DFT results

Compound	Symmetry	Case	Method	Remark	e²qQ/h (⁹¹Zr) [MHz]	Atomic spin population (Voronoi partitioning) [electrons]
monoclinic ZrO2	P21/c	La on Zr's site next to La on Zr's site, charge -1, spin 1/2, about C1 symmetry, nucleus: Zr with 7 O at 2.05 to 2.27 Å, 2.18 Å from the atom with the most spin	r2SCAN on HSE06 geometries	this charge is never the stable one	26.2	-0.014